Computed values

r²SCAN gives Pb3Se2Br2 (#12) a band gap E_g neglecting spin-orbit coupling (r2SCAN) of 1.48 eV. In experiments on Pb3Se2Br2 (cubic), the band gap is 1.48 eV.
r²SCAN predicts that Sr3CaRe2N6 (P-3m1) has a band gap E_g neglecting spin-orbit coupling (r2SCAN) of 2.10 eV.
r²SCAN gives Sr3Ga2As4 (#15) a band gap E_g neglecting spin-orbit coupling (r2SCAN) of 1.09 eV.
r²SCAN gives Ti2O(AsO4)2·H2O (#5) a band gap E_g neglecting spin-orbit coupling (r2SCAN) of 3.65 eV.
r²SCAN predicts that Na2AgSb (#63) has a band gap E_g neglecting spin-orbit coupling (r2SCAN) of 0.86 eV.
r²SCAN gives Cs3Rb2KH6 (#12) a band gap E_g neglecting spin-orbit coupling (r2SCAN) of 2.83 eV.
r²SCAN gives SrTa2O6 (#123) a band gap E_g neglecting spin-orbit coupling (r2SCAN) of 2.66 eV. As measured, SrTa2O6 (phase not stated) has a band gap of 4.4 eV (powder).
r²SCAN gives CoSnS (P21/c) a band gap E_g neglecting spin-orbit coupling (r2SCAN) of 0.21 eV.